Calculations on gaseous ReOBr (name: bromooxorhenium) with ωB97M-V//ωB97X-D3(BJ) (remark: the singlet is spin-contaminated, so the true gap is probably about twice this) yield a triplet-to-singlet electronic energy change of 0.35 eV. With B2GP-PLYP-D3(BJ)//ωB97X-D3(BJ), we obtain for gaseous Ti(OiPr)⁺ (triplet, cation of: isopropoxotitanium) (remark: the singlet is spin-contaminated, so the true gap is probably about twice this) a triplet-to-singlet electronic energy change of 0.46 eV. Calculations on gaseous TiCl2(NH2)⁻ (triplet, anion of: amidodichlorotitanium) with ωB97M-V//ωB97X-D3(BJ) (remark: the singlet is spin-contaminated, so the true gap may differ much) yield a triplet-to-singlet electronic energy change of 0.18 eV. With r2SCAN-D4//ωB97X-D3(BJ), we obtain for gaseous CuBr2⁺ (triplet, cation of: copper dibromide) (remark: the singlet is spin-contaminated, so the true gap is probably about twice this; a ground state's spin is unsure) a triplet-to-singlet electronic energy change of 0.20 eV.